| Formula | Space group | Functional | Remark | Result |
|---|---|---|---|---|
| Al₂HgCaBr₈ | R-3 | r2SCAN+rVV10 | - | electron density-of-states effective mass 6.1 m_0; effective conduction band density of states (300 K) 3.8e+20 per cm³; ΔE to next CB 0.01 eV; hole effective mass 7.9 m_0; hole density-of-states effective mass 14 m_0; hole effective density of states (Nv) at room temperature 1.3e+21 per cm³ |
| UBi₂Rb₂S₆ | C2/m | r2SCAN+rVV10 shifted to the HSE06 gap | - | static refractive index n(0) 2.33; high-frequency relative permittivity 5.42; refractive index at a wavelength of 589 nm 2.44; static electronic birefringence 0.243; birefringence value (Δn) at λ = 589 nm 0.296; photon energy hν at the 1 per micron onset of direct absorption 3.21 eV |
| Y2Ir3Si4 | Cmce | r2SCAN | - | volume per atom 16.2 A^3/atom |
| OsHgAc₂O₈ | C2/m | HSE06 | - | calculated energy band gap 1.98 eV |
| Y4NiRh | C2/c | r2SCAN | elastically unstable | elastic stiffness constant C11 89.5 GPa; elastic stiffness constant C12 43.3 GPa; elastic stiffness constant C13 41.8 GPa; elastic stiffness constant C22 82.1 GPa; elastic stiffness constant C23 42.8 GPa; elastic stiffness constant C33 109 GPa |
| C₁₃H₉ClN₂O₄ | P-1 | r2SCAN+rVV10 shifted to the HSE06 gap | - | refractive index at 589 nm in a direction 38° from the a axis 1.53; index of refraction at 589 nm along a principal axis tilted 43° from b 1.94; index of refraction at 589 nm for light polarized 47° from the c-axis 2.09 |
| IrBiYO₆ | P-31c | r2SCAN | - | magnetic moment 0.00 μB/atom |
| Mg3Pd2PtZn3 | P-62m | r2SCAN | - | reflectance dip wavelength 420 nm; dip reflectance 44 % |